First-principles data

a learned potential, on a structure that the potential relaxed and DFT didn't run on FeMg2Rh5Si2 (space group P4/mbm) finished: volume after relaxation with a machine-learning interatomic potential instead of DFT = 14.33 Å³/atom, energy of formation ΔE_f from a machine-learned interatomic potential at the geometry optimized with that potential rather than DFT = -0.573 eV/atom, ΔE_MLIP vs. competing phases (MLIP-relaxed, not DFT-relaxed) = 100 meV/atom
DFT (r2SCAN) run on CaEu2F8Li2 (space group I4/mmm) finished: average volume per atom = 13 Å³/atom
hybrid DFT (HSE06) run on BiBr2Ca (space group R-3m) finished: computed band-gap energy = 1.1 eV
DFT (r2SCAN) run on TaVCo2As2 (space group Pmn21) finished: average volume per atom = 13 Å³/atom